Simulation summary

r2SCAN+rVV10 run on WOBr2I2 (P-1), P-1 order with 71% unlike pairs finished: mass per unit volume = 5.853 g/cc, average nearest-neighbor distance ⟨dNN⟩ = 2.352 Å, a-axis length = 7.013 Å, unit-cell parameter b = 7.015 Å, c = 7.565 Å
r2SCAN run on Pd3Ga (#221) finished: mass per unit volume = 10.98 g/cc, average nearest-neighbor distance ⟨dNN⟩ = 2.750 Å, a-axis length = 3.889 Å, average nearest-neighbor distance at the 12-coordinate Ga site = 2.750 Å
r2SCAN run on Hf4Mo (#12) finished: mass per unit volume = 12.95 g/cc, average nearest-neighbor distance ⟨dNN⟩ = 2.765 Å, a-axis length = 14.10 Å, unit-cell parameter b = 4.828 Å, c = 3.125 Å, angle between the a and c axes of the conventional cell = 102.5 deg
PBEsol run on IrMn7 (#225) (remark: doubtful) finished: mass per unit volume = 10.80 g/cc, average nearest-neighbor distance ⟨dNN⟩ = 2.503 Å, a-axis length = 7.079 Å, average nearest-neighbor distance at the 12-coordinate Mn site = 2.503 Å
PBEsol run on FeMn3Ni3 (#1) finished: mass per unit volume = 8.880 g/cc, average nearest-neighbor distance ⟨dNN⟩ = 2.422 Å, a-axis length = 2.455 Å, unit-cell parameter b = 4.254 Å, c = 7.443 Å, average nearest-neighbor distance at the 12-coordinate Ni site = 2.469 Å
PBEsol run on SrSnS2 (#26) finished: mass per unit volume = 4.376 g/cc, average nearest-neighbor distance ⟨dNN⟩ = 2.758 Å, a-axis length = 4.142 Å, unit-cell parameter b = 4.177 Å, c = 11.87 Å, shortest Sn–X distance (X any atom) = 2.660 Å
r2SCAN run on V3CdN2 (P63/mmc) finished: mass per unit volume = 7.123 g/cc, average nearest-neighbor distance ⟨dNN⟩ = 2.147 Å, a-axis length = 2.901 Å, c = 18.77 Å, average nearest-neighbor distance at the 12-coordinate Cd site = 2.922 Å
PBEsol run on Mn4CoPd15 (#123) finished: mass per unit volume = 10.94 g/cc, average nearest-neighbor distance ⟨dNN⟩ = 2.707 Å, a-axis length = 3.845 Å, c = 19.25 Å, average nearest-neighbor distance at the 12-coordinate Pd site = 2.720 Å
PBEsol run on SrMnZnSb (#129) (remark: not the ground state) finished: mass per unit volume = 5.820 g/cc, average nearest-neighbor distance ⟨dNN⟩ = 2.791 Å, a-axis length = 3.937 Å, c = 12.14 Å, average nearest-neighbor distance at the 4-coordinate Sb site = 2.573 Å
PBEsol run on CuClI (P1), P1 order with 50% unlike pairs finished: mass per unit volume = 4.765 g/cc, average nearest-neighbor distance ⟨dNN⟩ = 2.377 Å, a-axis length = 6.432 Å, unit-cell parameter b = 7.040 Å, c = 8.042 Å
PBEsol run on AgCo4 (#87) finished: mass per unit volume = 9.808 g/cc, average nearest-neighbor distance ⟨dNN⟩ = 2.419 Å, a-axis length = 5.673 Å, c = 3.615 Å, average nearest-neighbor distance at the 12-coordinate Ag site = 2.571 Å
r2SCAN run on Hf4N2AsS (#187) finished: mass per unit volume = 12.01 g/cc, average nearest-neighbor distance ⟨dNN⟩ = 2.367 Å, a-axis length = 3.369 Å, c = 11.95 Å, average nearest-neighbor distance at the 6-coordinate N site = 2.268 Å
PBEsol run on Na3SbO4 (#217) finished: mass per unit volume = 3.909 g/cc, average nearest-neighbor distance ⟨dNN⟩ = 2.116 Å, a-axis length = 6.004 Å, mean first-shell distance at the O site = 1.910 Å
PBEsol run on SrAuGe3 (#107) finished: mass per unit volume = 7.854 g/cc, average nearest-neighbor distance ⟨dNN⟩ = 2.721 Å, a-axis length = 4.565 Å, average nearest-neighbor distance at the 5-coordinate Au site = 2.577 Å
r2SCAN run on Hf4CO (Cmmm) finished: mass per unit volume = 13.02 g/cc, average nearest-neighbor distance ⟨dNN⟩ = 2.227 Å
PBEsol run on CoAgInSb (Pmn21) finished: mass per unit volume = 8.913 g/cc, average nearest-neighbor distance ⟨dNN⟩ = 2.593 Å, a-axis length = 3.242 Å, unit-cell parameter b = 6.880 Å, c = 6.738 Å, average nearest-neighbor distance at the 10-coordinate Ag site = 2.897 Å
r2SCAN run on Ta7Cr (#47) finished: mass per unit volume = 15.84 g/cc, average nearest-neighbor distance ⟨dNN⟩ = 2.749 Å, a-axis length = 3.251 Å, unit-cell parameter b = 4.647 Å, c = 9.152 Å, average nearest-neighbor distance at the 8-coordinate Cr site = 2.741 Å
PBEsol run on BaMnAs (#129) finished: mass per unit volume = 5.712 g/cc, average nearest-neighbor distance ⟨dNN⟩ = 2.666 Å, a-axis length = 3.894 Å, c = 10.24 Å, average nearest-neighbor distance at the 4-coordinate As site = 2.405 Å
r2SCAN run on Ca5Au4Tl (#123) finished: mass per unit volume = 8.051 g/cc, average nearest-neighbor distance ⟨dNN⟩ = 3.146 Å, a-axis length = 3.625 Å, c = 18.72 Å, average nearest-neighbor distance at the 14-coordinate Tl site = 3.526 Å
PBEsol run on Mn6FeGaC2 (#225) (remark: doubtful) finished: mass per unit volume = 7.334 g/cc, average nearest-neighbor distance ⟨dNN⟩ = 2.050 Å, a-axis length = 7.571 Å
r2SCAN+rVV10 run on SiBiTe3 (P21/m) finished: mass per unit volume = 6.602 g/cc, average nearest-neighbor distance ⟨dNN⟩ = 2.784 Å, a-axis length = 7.297 Å, unit-cell parameter b = 3.993 Å, c = 10.93 Å, angle between the a and c axes of the conventional cell = 101.7 deg
r2SCAN run on Y2Ga4AlBN8 (#38) finished: mass per unit volume = 5.425 g/cc, average nearest-neighbor distance ⟨dNN⟩ = 1.865 Å, a-axis length = 7.040 Å, unit-cell parameter b = 6.523 Å, c = 8.086 Å, average nearest-neighbor distance at the 4-coordinate B site = 1.644 Å
r2SCAN run on K2Tl3 (I4/mmm) finished: mass per unit volume = 5.944 g/cc, average nearest-neighbor distance ⟨dNN⟩ = 3.237 Å, a-axis length = 7.125 Å, c = 15.22 Å, mean first-shell distance at the Tl site = 3.120 Å
r2SCAN+D3(BJ) run on InBiSb2S3Te3 (Pm) finished: mass per unit volume = 6.033 g/cc, average nearest-neighbor distance ⟨dNN⟩ = 2.756 Å, a-axis length = 7.007 Å, unit-cell parameter b = 4.085 Å, c = 10.39 Å, angle between the a and c axes of the conventional cell = 104.5 deg
r2SCAN run on HfGa12 (#225) (remark: doubtful: two programs disagree under PBEsol) finished: mass per unit volume = 5.873 g/cc
r2SCAN run on Pb3ZnS4 (R-3m) finished: mass per unit volume = 7.118 g/cc, average nearest-neighbor distance ⟨dNN⟩ = 2.841 Å, a-axis length = 4.041 Å, c = 40.34 Å, average nearest-neighbor distance at the 6-coordinate Pb site = 2.954 Å
r2SCAN run on Mo3NbAl2N2 (#156) finished: mass per unit volume = 7.358 g/cc, average nearest-neighbor distance ⟨dNN⟩ = 2.315 Å, a-axis length = 2.878 Å, c = 14.56 Å, average nearest-neighbor distance at the 3-coordinate Mo site = 2.155 Å
r2SCAN run on Mg4CuO5 (#87) finished: mass per unit volume = 4.319 g/cc, average nearest-neighbor distance ⟨dNN⟩ = 2.082 Å, a-axis length = 6.659 Å, c = 4.176 Å, average nearest-neighbor distance at the 6-coordinate Mg site = 2.094 Å
r2SCAN run on Mg2HfPb (#123) finished: mass per unit volume = 8.312 g/cc, average nearest-neighbor distance ⟨dNN⟩ = 3.106 Å, a-axis length = 4.392 Å, c = 4.498 Å, average nearest-neighbor distance at the 12-coordinate Pb site = 3.131 Å
r2SCAN run on Mg2Hf4CN (#164) finished: mass per unit volume = 9.284 g/cc, average nearest-neighbor distance ⟨dNN⟩ = 2.482 Å, a-axis length = 3.256 Å, c = 15.36 Å, average nearest-neighbor distance at the 3-coordinate Hf site = 2.240 Å
r2SCAN run on BaHgCu2P2 (P-3m1) finished: mass per unit volume = 7.385 g/cc, average nearest-neighbor distance ⟨dNN⟩ = 2.604 Å, a-axis length = 4.105 Å, c = 8.119 Å, average nearest-neighbor distance at the 12-coordinate Hg site = 2.917 Å
r2SCAN run on CuHg2GaSe3S (#1) finished: mass per unit volume = 6.790 g/cc, average nearest-neighbor distance ⟨dNN⟩ = 2.413 Å